First-principles data

r²SCAN+rVV10 with HSE06 band edges gives C10H8CdN6S2 (Cmce) (remark: only lower bounds) an n-type pinning energy below the conduction band minimum of 0.44 eV.
r²SCAN+rVV10 with HSE06 band edges gives In₃BiS₄ (No. 9) an n-type pinning energy below the conduction band minimum of -0.41 eV.
r²SCAN with HSE06 band edges gives CuBaSeF (No. 129) an n-type pinning energy below the conduction band minimum of 1.83 eV.
r²SCAN with HSE06 band edges predicts that ReNa₃Rb₂O₆ (No. 12) (remark: only lower bounds) has an n-type pinning energy below the conduction band minimum of -0.18 eV.
r²SCAN+rVV10 with HSE06 band edges gives InAlSb2 (I-42d) an n-type pinning energy below the conduction band minimum of -0.13 eV.
r²SCAN with HSE06 band edges predicts that orthorhombic lanthanum yttriate has an n-type pinning energy below the conduction band minimum of 0.98 eV.
r²SCAN+rVV10 with HSE06 band edges predicts that Ge₂P₂S₆ (No. 7) has an n-type pinning energy below the conduction band minimum of 1.37 eV.
r²SCAN+rVV10 with HSE06 band edges gives γ-Sr₂GeSe₄ an n-type pinning energy below the conduction band minimum of 0.79 eV.